First-principles data

[r²SCAN] Au8Ir (I4/mmm, #139): Ir 5d PDOS per atom integrated over occupied states = 8.3, Ir 5d-band center vs. E_F (occupied states) = -1.66 eV, Au 5d PDOS per atom integrated over occupied states = 9.7, Au 5d-band center vs. E_F (occupied states) = -4.20 eV
[r2SCAN+rVV10] EuBa3Br4F4 (P4mm, #99): Ba 5p PDOS per atom integrated over occupied states = 5.9, barium 5p band centre (filled states only, valence band top at zero) = -14.39 eV, Eu 5d PDOS per atom integrated over occupied states = 0.7, europium 5d band centre (filled states only, valence band top at zero) = -6.13 eV, Eu 4f PDOS per atom integrated over occupied states = 7.0, europium 4f band centre (filled states only, valence band top at zero) = -0.08 eV
[r²SCAN] Pt2Hf2Ca (I4/mmm, #139): Hf 5d PDOS per atom integrated over occupied states = 3.1, Hf 5d-band center vs. E_F (occupied states) = -2.71 eV, Pt 5d PDOS per atom integrated over occupied states = 8.8, Pt 5d-band center vs. E_F (occupied states) = -4.43 eV
[r2SCAN+rVV10] KN2H6S (C2/c, #15): K 3p PDOS per atom integrated over occupied states = 6.0, K 3p-band center vs. E_F (occupied states) = -14.32 eV, N 2p PDOS per atom integrated over occupied states = 4.3, N 2p-band center vs. E_F (occupied states) = -7.03 eV, H 1s PDOS per atom integrated over occupied states = 0.5, H 1s-band center vs. E_F (occupied states) = -8.83 eV
[r²SCAN] Ga12PdU4 (Im-3m, #229): U 6d PDOS per atom integrated over occupied states = 3.0, U 6d-band center vs. E_F (occupied states) = -3.13 eV, U 5f PDOS per atom integrated over occupied states = 2.9, U 5f-band center vs. E_F (occupied states) = -0.92 eV, Pd 4d PDOS per atom integrated over occupied states = 9.2, Pd 4d-band center vs. E_F (occupied states) = -3.91 eV
[r²SCAN] Cu2Ca3Si4 (C2/m, #12): Cu 3d PDOS per atom integrated over occupied states = 9.7, Cu 3d-band center vs. E_F (occupied states) = -3.46 eV, Si 3p PDOS per atom integrated over occupied states = 3.6, Si 3p-band center vs. E_F (occupied states) = -2.70 eV
[r²SCAN] W2V4C3As3 (C2/c, #15): As 4s PDOS per atom integrated over occupied states = 1.6, As 4s-band center vs. E_F (occupied states) = -12.23 eV, As 4p PDOS per atom integrated over occupied states = 3.6, As 4p-band center vs. E_F (occupied states) = -4.51 eV
[r2SCAN+U] InCo4BaO7 (P1, #1): Ba 5p PDOS per atom integrated over occupied states = 5.9, barium 5p band centre (filled states only, valence band top at zero) = -12.09 eV, Co 3d PDOS per atom integrated over occupied states = 7.1, cobalt 3d band centre (filled states only, valence band top at zero) = -3.32 eV, In 5s PDOS per atom integrated over occupied states = 0.5, indium 5s band centre (filled states only, valence band top at zero) = -5.95 eV
[r²SCAN] Zn3La2Si (Fmmm, #69): Si 3p PDOS per atom integrated over occupied states = 3.5, Si 3p-band center vs. E_F (occupied states) = -2.21 eV
[r2SCAN+rVV10] Os2NiLa6Br3 (C2/m, #12): Os 5d PDOS per atom integrated over occupied states = 7.1, Os 5d-band center vs. E_F (occupied states) = -1.87 eV, Br 4p PDOS per atom integrated over occupied states = 5.4, Br 4p-band center vs. E_F (occupied states) = -5.42 eV
[r²SCAN] K2B4O5(OH)4 (Pbcn): O 2p PDOS per atom integrated over occupied states = 5.0, oxygen 2p band centre (filled states only, valence band top at zero) = -2.85 eV
[r²SCAN] Bi2CoSc6 (P-62m, #189): Bi 6p PDOS per atom integrated over occupied states = 4.0, Bi 6p-band center vs. E_F (occupied states) = -3.21 eV
[r2SCAN+U+rVV10] VRb2Br4 (I4/mmm, #139): Rb 4p PDOS per atom integrated over occupied states = 6.0, rubidium 4p band centre (filled states only, valence band top at zero) = -10.41 eV, V 3d PDOS per atom integrated over occupied states = 3.7, vanadium 3d band centre (filled states only, valence band top at zero) = -0.88 eV, Br 4p PDOS per atom integrated over occupied states = 5.6, bromine 4p band centre (filled states only, valence band top at zero) = -2.50 eV
[r²SCAN] GaAuAg14 (Amm2, #38): Ga 4p PDOS per atom integrated over occupied states = 2.7, Ga 4p-band center vs. E_F (occupied states) = -3.46 eV
[r²SCAN] PdCdCsF6 (Imma, #74): Cs 5p PDOS per atom integrated over occupied states = 6.0, cesium 5p band centre (filled states only, valence band top at zero) = -7.44 eV, Cd 4d PDOS per atom integrated over occupied states = 9.9, cadmium 4d band centre (filled states only, valence band top at zero) = -7.25 eV, Pd 4d PDOS per atom integrated over occupied states = 7.9, palladium 4d band centre (filled states only, valence band top at zero) = -3.43 eV
[r2SCAN+rVV10] uranium monobismuthide (UBi) (R-3m, #166): U 6d PDOS per atom integrated over occupied states = 2.3, U 5f PDOS per atom integrated over occupied states = 3.0, U 5f-band center vs. E_F (occupied states) = -0.66 eV, Bi 6s PDOS per atom integrated over occupied states = 1.5, Bi 6s-band center vs. E_F (occupied states) = -10.85 eV, Bi 6p PDOS per atom integrated over occupied states = 3.5
[r2SCAN+U] SnCoTeO6 (P-31c, #163): Te 5s PDOS per atom integrated over occupied states = 0.7, tellurium 5s band centre (filled states only, valence band top at zero) = -9.75 eV, Te 5p PDOS per atom integrated over occupied states = 1.2, tellurium 5p band centre (filled states only, valence band top at zero) = -5.56 eV, O 2p PDOS per atom integrated over occupied states = 5.0, oxygen 2p band centre (filled states only, valence band top at zero) = -2.79 eV
[r²SCAN] ZnLa2N2 (I4/mmm, #139): N 2p PDOS per atom integrated over occupied states = 4.0, N 2p-band center vs. E_F (occupied states) = -3.14 eV
[r2SCAN+rVV10] SnCu2BaSeS3 (P1, #1): Sn 5p PDOS per atom integrated over occupied states = 2.0, Se 4p PDOS per atom integrated over occupied states = 4.8, selenium 4p band centre (filled states only, valence band top at zero) = -2.73 eV, S 3p PDOS per atom integrated over occupied states = 4.9, sulfur 3p band centre (filled states only, valence band top at zero) = -3.43 eV
[r²SCAN] Sn4Zn3IrBa2 (P-4m2, #115): Sn 5s PDOS per atom integrated over occupied states = 1.7, Sn 5s-band center vs. E_F (occupied states) = -7.45 eV, Sn 5p PDOS per atom integrated over occupied states = 3.4, Sn 5p-band center vs. E_F (occupied states) = -2.76 eV
[r²SCAN] CuNi2W (P4/mmm, #123): W 5d PDOS per atom integrated over occupied states = 5.1, W 5d-band center vs. E_F (occupied states) = -3.29 eV, Ni 3d PDOS per atom integrated over occupied states = 8.8, Ni 3d-band center vs. E_F (occupied states) = -2.06 eV, Cu 3d PDOS per atom integrated over occupied states = 9.8, Cu 3d-band center vs. E_F (occupied states) = -2.76 eV
[r²SCAN] Ba4Sr4Cu7CoO24 (Cm): Ba 5p PDOS per atom integrated over occupied states = 5.9, Ba 5p-band center vs. E_F (occupied states) = -9.64 eV, Cu 3d PDOS per atom integrated over occupied states = 8.9, Cu 3d-band center vs. E_F (occupied states) = -3.36 eV, Co 3d PDOS per atom integrated over occupied states = 6.8, Co 3d-band center vs. E_F (occupied states) = -4.44 eV
[r²SCAN] In2SiF6 (P-3m1, #164): F 2p PDOS per atom integrated over occupied states = 5.6, fluorine 2p band centre (filled states only, valence band top at zero) = -4.16 eV
[r²SCAN] Pt3IrSc4 (Pmmm, #47): Sc 3d PDOS per atom integrated over occupied states = 1.8, Sc 3d-band center vs. E_F (occupied states) = -3.12 eV, Ir 5d PDOS per atom integrated over occupied states = 8.1, Ir 5d-band center vs. E_F (occupied states) = -3.02 eV, Pt 5d PDOS per atom integrated over occupied states = 9.0, Pt 5d-band center vs. E_F (occupied states) = -3.86 eV
[r²SCAN] Mo3Zr2Ge4 (P21/c, #14): Zr 4d PDOS per atom integrated over occupied states = 3.1, Zr 4d-band center vs. E_F (occupied states) = -2.86 eV, Mo 4d PDOS per atom integrated over occupied states = 5.5, Mo 4d-band center vs. E_F (occupied states) = -2.78 eV, Ge 4s PDOS per atom integrated over occupied states = 1.2, Ge 4s-band center vs. E_F (occupied states) = -9.94 eV
[r2SCAN+rVV10] C21H12ClN3O (P-1): N 2p PDOS per atom integrated over occupied states = 3.5, nitrogen 2p band centre (filled states only, valence band top at zero) = -3.68 eV, Cl 3p PDOS per atom integrated over occupied states = 5.1, chlorine 3p band centre (filled states only, valence band top at zero) = -3.36 eV
[r²SCAN] IrTl2F6 (I4/mmm, #139): F 2p PDOS per atom integrated over occupied states = 5.5, fluorine 2p band centre (filled states only, valence band top at zero) = -4.53 eV
[r²SCAN] ThCu2K2S4 (C2/m, #12): K 3p PDOS per atom integrated over occupied states = 6.0, potassium 3p band centre (filled states only, valence band top at zero) = -14.41 eV, Cu 3d PDOS per atom integrated over occupied states = 9.7, copper 3d band centre (filled states only, valence band top at zero) = -1.94 eV, Th 6d PDOS per atom integrated over occupied states = 2.4, Th 5f PDOS per atom integrated over occupied states = 0.7
[r²SCAN] CdBaGe (P63/mmc, #194): Ba 5p PDOS per atom integrated over occupied states = 6.0, Ba 5p-band center vs. E_F (occupied states) = -14.04 eV, Cd 4d PDOS per atom integrated over occupied states = 10, Cd 4d-band center vs. E_F (occupied states) = -9.36 eV, Ge 4s PDOS per atom integrated over occupied states = 1.7, Ge 4s-band center vs. E_F (occupied states) = -8.11 eV
[r²SCAN] pentasilver orthoperiodate (Ag5IO6) (R-3c, #167): Ag 4d PDOS per atom integrated over occupied states = 9.8, silver 4d band centre (filled states only, valence band top at zero) = -2.37 eV, I 5p PDOS per atom integrated over occupied states = 1.5, iodine 5p band centre (filled states only, valence band top at zero) = -7.09 eV, O 2p PDOS per atom integrated over occupied states = 5.0, oxygen 2p band centre (filled states only, valence band top at zero) = -3.57 eV
[r²SCAN] In4AuPdSr2 (Amm2, #38): Pd 4d PDOS per atom integrated over occupied states = 9.4, Pd 4d-band center vs. E_F (occupied states) = -3.12 eV, Au 5d PDOS per atom integrated over occupied states = 9.6, Au 5d-band center vs. E_F (occupied states) = -5.05 eV, In 5s PDOS per atom integrated over occupied states = 1.3, In 5s-band center vs. E_F (occupied states) = -5.51 eV
[r²SCAN] CaGa2Si2 (P-3m1): Ga 4s PDOS per atom integrated over occupied states = 1.0, Ga 4s-band center vs. E_F (occupied states) = -7.34 eV, Ga 4p PDOS per atom integrated over occupied states = 2.0, Ga 4p-band center vs. E_F (occupied states) = -4.50 eV, Si 3p PDOS per atom integrated over occupied states = 3.3, Si 3p-band center vs. E_F (occupied states) = -2.95 eV